DFT results

low-density amorphous InGaZnO4 (5.53 g/cm³), O atom (bonded to 1 In and 2 Ga; 2.73 Å from the defect) at an O vacancy holding two H (charge 0; as two H on metals; the missing O was bonded to 2 In and 2 Zn; nearest metals In at 2.0 Å, Zn at 2.2 Å, In at 2.3 Å, Zn at 2.5 Å and Zn at 3.5 Å) | LAK on r2SCAN geometries (remark: such values missed their lab check; a learned potential made the glass) | oxygen-17 quadrupolar coupling C_Q 5.02 MHz